Formula  System  Functional  Remark  log10 k (k in s⁻¹, reaction from the adsorbed state, 25 °C)  log10 k (k in s⁻¹, reaction from the adsorbed state, 250 °C)  log10 k (k in s⁻¹, reaction from the adsorbed state, 600 °C)
α-cristobalite SiO2(101) at 4.9 NH2/nm²  etch step (*O)3SiF + HF(g) + HF(g) → (*O)2SiF2 + *OH + HF(g) (HF breaking the Si-O back bond, with a second HF as the proton's relay), simulation box with 1.63 nm² in-plane area  transition-state theory on HSE06-D3(BJ)//r2SCAN+rVV10 with a ωB97M-V cluster correction  r2SCAN+rVV10 missed its lab check on barriers; the products lie above the transition state; the surface is metastable, as it has a lower form  -11.3  -1.4  3.9
(0001) surface of β-Si3N4 terminated by NH2 (6.0 nm⁻²) and NH (6.0 nm⁻²)  etch step (*N)2(*NH)ZrF + HF(g) + H2O(g) → (*N)2ZrF2···*NH2 + H2O(g) (HF adding across the Zr-N back bond (to *NH), with H2O as the proton's relay; Zr in place of the reacting Si atom; the site also has a dative bond to *NH), simulation box with 1.50 nm² in-plane area  transition-state theory on RPBE//r2SCAN+rVV10  r2SCAN+rVV10 missed its lab check on barriers; a proton is already shared or passed in the adsorbed state  -2.7  3.7  7.0